Calculated properties

With transition-state theory on ωB97M-V//r²SCAN+rVV10 (no better than guessing on published processes), we obtain for the initial uptake of MoOF4 with no inhibitor on amorphous WO3 with 4.1 OH per nm² (a model of tungsten's native oxide) versus amorphous SiO2 with 4.1 OH per nm² (precursor at 10 Pa) (remark: r2SCAN+rVV10 missed its lab check on sticking probabilities; first steps on ideal surfaces, not a film's selectivity; one patch of a glass that a learned potential made; the slab has a lower form; this approach missed its lab check on selectivity; uptake on oxidised W may be too high) a log₁₀ of the uptake-rate ratio of oxidized W to SiO₂ at 250 °C of 0.2, a log₁₀ of the uptake-rate ratio of oxidized W to SiO₂ at 400 °C of 0.6 and a log₁₀ of the uptake-rate ratio of oxidized W to SiO₂ at 550 °C of 0.7.